First-principles data

1. diamond cubic silicon (Fd$\bar{3}$m), Ge$_{Si}$-Fe$_{i}$, charge +1, spin 3/2, about Cs symmetry, nucleus: Si with 4 Si at 2.36 to 2.43 Å and 1 Fe at 2.68 Å, 2.68 Å from the atom with the most spin: r2SCAN on HSE06 geometries spin density integrated over the atom's Voronoi cell 0.021 electrons